Simulation summary

## Pd2P2O7 [C2/c]
r2SCAN shifted to the HSE06 gap results
refractive index at long wavelengths: 1.94
electronic permittivity: 3.77
refractive index at 589 nm: 2.03
birefringence at long wavelengths: 0.138
birefringence at 589 nm: 0.174
Abbe number: 12